Within PBE+SOC, ordered Ti2In0.5Al0.5C (P-6m2, no. 187) (+3% biaxial strain in the (0001) plane) is found to have a DOS near E_F (about ±0.2 eV) of 0.325 states/eV per atom. Within rSCAN, TaW2CN2 (P3m1, no. 156) is found to have a DOS near E_F (about ±0.2 eV) of 0.306 states/eV per atom. NbSSe (R3m, no. 160) (+0.8% biaxial strain in the (0001) plane) was studied in GFN1-xTB (tight binding), where its V/N equals 16.6 Å³ per atom. Within PET-MAD-S 1.6 (machine-learned potential), HfNbCN (R3m, no. 160) (-0.5% uniaxial strain along [0001]) is found to have a V/N of 11.5 Å³ per atom. ordered Sn0.375Si0.625 (Amm2, no. 38) was studied in PET-OMAD-S (machine-learned potential), where its lowest q = 0 optical phonon frequency ν_opt (minus sign if imaginary) equals 34.04 1/cm. perovskite GdNiO3 (Pnma, no. 62) was studied in PBE+U, where its formation energy equals -2.45 eV per atom. Li2VNbO6 (P4/m, no. 83) (on the lattice of Li2TaNbO6) was studied in PBEsol (remark: doubtful), where its effective mass of electrons equals 0.46 m_e. AlTaSe4 (P-6m2, no. 187) (at 0.5 GPa) was studied in optB88-vdW, where its V/N equals 22.2 Å³ per atom. TaPtSe4 (P2/m, no. 10) (at 6 GPa) was studied in PBE+D3(BJ), where its V/N equals 19.6 Å³ per atom. HgZn3O4 (P3m1) was studied in MACE-MPA-0 (machine-learned potential), where its lowest q = 0 optical phonon frequency ν_opt (minus sign if imaginary) equals 22.23 1/cm. hcp Ni (P63/mmc) (+1.6% uniaxial strain along [1-100]) was studied in r²SCAN, where its DOS near E_F (about ±0.2 eV) equals 1.573 states/eV per atom, its electron spin polarization in an energy window around E_F equals -81.42 %, its maximum site-projected spin moment equals 0.698 Bohr magnetons, its E(ε) − E(0) equals 2.696 meV atom⁻¹ and its tension-positive uniaxial stress equals 4.788 GPa. When unstrained Ni (fcc, Fm-3m) is measured, the ordered moment is 0.6 μB (for Ni, 0 K, neutron diffraction). Within PET-MAD-S 1.6 (machine-learned potential), ordered Ga0.5Al0.5As0.5P0.5 (Pm, no. 6) (-4.5% uniaxial strain along [010]) is found to have an E(ε) − E(0) of 16.82 meV atom⁻¹ and a tension-positive uniaxial stress of -5.731 GPa. Within LDA, Sn2S3Se (Cm) (Cm order with 38% unlike pairs) is found to have a V/N of 22.3 Å³ per atom. Within LDA, AlSc2N3 (Immm) is found to have a calculated smallest valence-to-conduction band gap at the same k-point of 1.534 eV. Within MACE-MPA-0 (machine-learned potential), WCrAlC (P63mc, no. 186) is found to have a formation energy of -0.17 eV per atom. Within PBE, LiFe2CuO6 (R32, no. 155) (remark: not the ground state) is found to have a magnetic moment per atom of 0.60 μB per atom.